Simulation summary

oxygen vacancy with 2 incorporated hydrogen atoms near the interface of amorphous HfO$_2$ on amorphous InGa$_3$Zn$_2$O$_8$, z = 6.3 Å into amorphous InGa$_3$Zn$_2$O$_8$, with z = 0 at interface 1 by DFT (r2SCAN) (remark: one site in one model; shallow levels aren't counted; the passivant doesn't stay bonded at the defect; a nearby site is lower; a lower state of another sort isn't counted; the defect moves or rebonds away from this site; includes a wider rearrangement of the stack) → lowest-formation-energy charge state with the Fermi level at the valence band edge of amorphous InGa$_3$Zn$_2$O$_8$ 4 e, most stable charge state when E$_F$ lies at the CBM of a-InGa$_3$Zn$_2$O$_8$ 2 e
V_O near the a-Al$_2$O$_3$/a-InGa$_3$Zn$_2$O$_8$ interface, mixed Ga/In/Zn coordination (1/2/1), 6.3 Å inside a-InGa$_3$Zn$_2$O$_8$ from interface 1 by HISS (remark: one site in one model; shallow levels aren't counted; a lower structure may be missing) → lowest-formation-energy charge state with the Fermi level at the valence band edge of amorphous InGa$_3$Zn$_2$O$_8$ 2 e, most stable charge state when E$_F$ lies at the CBM of a-InGa$_3$Zn$_2$O$_8$ 0.00 e